Simulation summary

Formula & Space group & System & Theory & Remark & Result \\
\hline
GeSi5C2 & R3m & (11-20) surface, 6.5 Å film & PBE+D3(BJ) & doubtful: it includes the strain energy of another functional's geometry & surface energy 1.08 J/m^2 \\
Ni4AlAs3 & P-6m2 & Ge_{Al} center, 1 out of 4 & SevenNet-0 (machine-learned potential) & - & substitution energy E_sub 0.34 eV \\
Li6VBr7Cl & I4mm & - & DFT-LDA & doubtful & directional harmonic mean hole mass ⟨1/mh*⟩⁻¹ 4.219 m_0 \\
In2AsSb & R3m & (11-20) surface, 6.7 Å film & DFT (PBEsol) & - & CBM depth below vacuum 4.51 eV \\
CdMnTe2 & P-3m1 & (10-10) surface, 7.3 Å film & DFT (PBE) & not the ground state & WF 4.79 eV \\
MoSi2C3 & Imm2 & (010) facet, 4.8 Å thick film & DFT (PBE) & - & WF 5.32 eV \\
GeTiO3 & - & Sb substituting for Ge in a sheet, 1 in 6 & DFT (PBEsol) & doubtful & ionization potential 3.68 eV \\
MoAlSi & P3212 & - & DFT-LDA & doubtful: it includes the strain energy of another functional's geometry & heat of formation -0.45 eV atom⁻¹ \\
ZrPtSi2 & Pmn21 & - & optB86b-vdW & doubtful: it includes the strain energy of another functional's geometry & heat of formation -0.70 eV atom⁻¹ \\
Al3B3N3Sb2P & P-62m & - & DFT-LDA & doubtful & density of states within about 0.4 eV of the Fermi energy 0.069 states/eV per atom \\
MoAlB MAB phase & - & W_{Mo} center, dopant: W, 10% & DFT (PBEsol) & - & density of states within about 0.4 eV of the Fermi energy 0.223 states/eV per atom \\
CoNiSi2 & Pmn21 & (010) facet, 10.4 Å thick film & DFT (PBE) & - & WF 4.91 eV \\
W3MoSe8 & P-6m2 & V_{W} (q = 0) center (site 1 of 2), vs. pure elements, 36 atoms/cell & PBE+D3(BJ) & - & formation energy E_f 4.89 eV \\
MoTaS2Se2 & P3m1 & Sb_{S} center (next to 3 Ta), 1 out of 8 & PBE+D3(BJ) & - & density of states within about 0.4 eV of the Fermi energy 0.361 states/eV per atom \\
B20 CoGe & P213 & (001) surface, 9.2 Å film & DFT (PBEsol) & - & WF 4.56 eV \\
Ti2TaVSi4 & Pmm2 & Nb_{V} center, 1 out of 4 & DFT (r2SCAN) & - & density of states within about 0.4 eV of the Fermi energy 0.498 states/eV per atom \\
NbBiCl & P3m1 & nanosheet, 1-layer-thick film & DFT (PBEsol) & - & density of states within about 0.2 eV of the Fermi energy 0.544 states/eV per atom \\
K3NdP2O8 & P21/m & V_{O} (q = 0) center (site 3 of 6), vs. pure elements, 28 atoms/cell & MACE-MPA-0 (machine-learned potential) & - & formation energy E_f 5.19 eV \\
GaAl3PSb3 & Cm & - & DFT (PBEsol) & - & directional harmonic mean hole mass ⟨1/mh*⟩⁻¹ 0.156 m_0; G_Hill 32.33 GPa; E_Hill 82.03 GPa; VRH Poisson's ratio 0.269; Vickers hardness (empirical model) 4.882 GPa \\
TaIrSi & Pnma & (010) facet, 3.8 Å thick film & DFT (PBE) & - & nearest-neighbor distance averaged over all atoms 2.528 Å; slab thickness between the outermost nuclei 2.696 Å; shortest interatomic distance 2.520 Å \\
Nb3SnSe6S2 & - & nanosheet & GFN1-xTB (tight binding) & doubtful: the cell and its end members may not have kept one structure & mixing enthalpy ΔH_mix with respect to Nb3SnS8 and Nb3SnSe8 in the same 2D structure 12.28 meV per atom \\
Al4Hf3C6 & R-3m & neutral Al-on-Hf antisite (site 2 of 2), 52-atom cell, from the pure elements & MACE-MPA-0 (machine-learned potential) & - & formation energy E_f 3.65 eV \\
Ba2F2ICl & P4mm & - & DFT (PBEsol) & - & mean atomic volume 26.4 A^3/atom \\
WSeTe & Cm & V_{W} (q = 0) center (next to 2 Se and 4 Te), vs. pure elements, 24 atoms/cell & rev-vdW-DF2 & doubtful: it includes the strain energy of another functional's geometry & formation energy E_f 2.14 eV \\